Computed values

Task: estimate the r²SCAN result for orthorhombic Ni14CuSi (space group Amm2).
Answer: atomic volume 11 Å^3/atom

Task: estimate the r²SCAN result for tetragonal Si2BAs (space group I-42d).
Answer: shortest Si–B bond length 2.03 Å and shortest Si–As bond length 2.39 Å

Q: What does r²SCAN give for monoclinic VMoAu (space group C2/m)?
A: The elastic constant C46 is -4.7 GPa.

Task: estimate the r2SCAN with spin–orbit coupling result for tetragonal MgZrCo2 (space group P4/mmm).
Answer: μ_orb of Co (spins ∥ c) 0.047 μ_B and m_orb(Co) for M ∥ a 0.051 μ_B

Task: estimate the r²SCAN result for orthorhombic La3Ni2Si2 (space group Immm).
Answer: theoretical electronic band gap 0.0 eV

Task: estimate the r²SCAN result for hexagonal FrAcO2 (space group P63/mmc).
Answer: distance to the convex hull 0.0 meV per atom, theoretical density 8.50 g/cm3 and formation energy per atom including spin-orbit coupling -2.679 eV atom⁻¹

Q: What does r²SCAN give for tetragonal Y2Mn3FeSi4 (space group P-4m2)?
A: The heat of formation is -0.6 eV atom⁻¹.

Q: What does r²SCAN give for tetragonal V2FeAl (space group I4/mmm)?
A: The ε1 at 633 nm is 3.4 and the imaginary permittivity ε″ at 633 nm is 22.